Simulation summary

DFT (LDA) gives TiMoC2 (space group R-3m, No. 166) a DOS within ~0.2 eV of E_F of 0.342 states/eV per atom and a mean Fermi velocity ⟨v_F⟩ of 5.153 10⁵ m/s. DFT (PBEsol) predicts that a nanosheet of Mo4SeS3Te4 has a mean NN distance of 2.514 Å, a thickness d from the bottommost to the topmost atom of 3.531 Å, a unit-cell edge length a of 6.659 Å, an average distance from Se to its 3 nearest neighbors of 2.538 Å and an average distance from S to its 3 nearest neighbors of 2.409 Å. DFT (PBE) predicts that the yttrium orthoaluminate (11-20) surface (space group R-3c, No. 167) (d_slab = 5.3 Å) has an EA of 2.3 eV. DFT (PBEsol) gives Al substituting for Si (Al_Si) (next to 4 C) in Si2CGe (space group P-4m2, No. 115) (dopant: Al, 25%) a DOS within ~0.4 eV of E_F of 0.153 states/eV per atom. DFT (PBEsol) predicts that a neutral Sc vacancy in L12 ScAl3 (space group Pm-3m) (32-atom cell) has a DOS within ~0.4 eV of E_F of 0.349 states/eV per atom. PBE+D3(BJ) gives the (010) surface of InAl2P3 (space group Imm2) (5.9 Å film) an ionisation energy of 5.6 eV. MS2 gives the ordered Sn0.5Ge0.5 (1 0 0) surface (space group Fmmm, No. 69) (d_slab = 5.5 Å) (remark: doubtful: it includes the strain energy of another functional's geometry) a γ_surf of 0.6 J/m^2. PBE0@PBE gives a nanosheet of indium monosulfide (space group P6_3/mmc, No. 194) (4-layer) an ionisation energy of 6.7 eV. DFT (PBEsol) predicts that Ag substituting for Ru in RuAl2 (space group I4/mmm) (under -0.5% of biaxial strain in the (001) plane, 1 in 9) has a unit-cell edge length a of 3.111 Å, a cell length c of 8.515 Å, a mean distance between the dopant and its 14 nearest neighbours of 2.809 Å and a relative change in volume per atom of 0.627 %. SevenNet-0 (machine-learned potential) gives BeZn2SSe2 (space group P3m1, No. 156) a V/N of 21 A^3/atom. PBE+D3(BJ) predicts that neutral antisite Ga on the Se sublattice (Ga_Se) (site 1 of 2) in gamma-gallium selenide (space group R3m, No. 160) (biaxial ε_∥ = +2% on (0001), 28 atoms/cell) has a total magnetic moment per cell of 1 Bohr magnetons and a highest spin moment of any atom of 0.085 Bohr magnetons. MACE-MPA-0 (machine-learned potential) gives Y2HfSiO7 (space group Cm, No. 8) an E_f of -3.5 eV per atom.